Simulation summary

crystal; space group; system; method; result
tetragonal Ge2NbMo2Te5; I-42m, tetragonal; neutral molybdenum vacancy defect; r2SCAN+rVV10; change in total supercell magnetisation on introducing a vacancy 0.73 Bohr magnetons
rhombohedral La7CaSi8Te24; R3, rhombohedral; -; r2SCAN+rVV10; compression modulus 22 GPa
triclinic GaIn3Zn4As4Te4; P1, triclinic; (2-10) facet; r2SCAN+rVV10; E_surf 0.56 J m-2
monoclinic Sn4Sc4Ag5Li7O20; C2/m, monoclinic; -; r2SCAN+rVV10; formation energy -2.17 eV atom⁻¹
orthorhombic CoTh2Si3; Fmmm, orthorhombic; -; r2SCAN; calculated band-gap energy 0.00 eV
rhombohedral Be15Sc2Si2; R-3m, rhombohedral; -; r2SCAN; "G 130 GPa; Young's modulus of elasticity 285 GPa"
monoclinic TlVO3 (thallium metavanadate); P2_1/m, monoclinic; -; r2SCAN+U+rVV10; mean atomic volume 15.7 Å3/atom
Ba7Sr6Hg(O2)14; P1; -; DD-r2SCANH with spin-orbit coupling; DD-r²SCANH Eg(min. direct) − Eg(fundamental) 0.01 eV